Within LAK ΔSCF on r²SCAN geometries, an O atom (neighbours Ga at 2.04 Å (which has 5 O), In at 2.08 Å (5 O), Zn at 2.17 Å (5 O), In at 2.21 Å (5 O); 3.84 Å from the defect) at an O vacancy holding one H (charge +1; as H on metal; the missing O was bonded to 2 In and 1 Ga; nearest metals Ga at 1.9 Å, In at 2.3 Å, In at 2.6 Å, Zn at 2.8 Å and In at 3.1 Å) in amorphous InGaZnO4 (cooled at 270 K/ps) (remark: not checked against measurements; a learned potential made the glass; without the cell's charged background, about 0.2 eV higher per unit of positive charge) is found to have an EB(O 1s) − ⟨EB(O 1s, defect-free film)⟩ of -0.03 eV.